DFT results

We ran r2SCAN on Zr3AlC2 MAX phase and found that its bulk elastic modulus is 150 GPa. We ran r2SCAN on orthorhombic NaCuSe [Pnma] and found that its bulk elastic modulus is 21 GPa.